* Zn6InSn in P-6m2: HSE06 hybrid DFT (remark: doubtful: it includes the strain energy of another functional's geometry) formation energy from the elements 0.14 eV per atom
* SnCuAs2 in I-42d, no. 122: DFT-LDA (remark: doubtful: it includes the strain energy of another functional's geometry) formation energy from the elements 0.03 eV per atom
* Mg5ZnS2Te4 in Cm: DFT (PBEsol) formation energy from the elements -0.90 eV per atom
* Zn5S4Se in R3m, no. 160: r2SCAN meta-GGA formation energy from the elements -0.96 eV per atom
* Sc2Se3 in R-3c, no. 167: MS2 (remark: doubtful: it includes the strain energy of another functional's geometry) formation energy from the elements -1.80 eV per atom
* Ti3Cu2NiGaAl2 in Amm2: r2SCAN+rVV10 formation energy from the elements -0.43 eV per atom
* CuCo3 in P4/mmm, no. 123: DFT (PBEsol) formation energy from the elements 0.10 eV per atom
* Ca4PBiO in I4mm, no. 107: mBEEF formation energy from the elements -1.72 eV per atom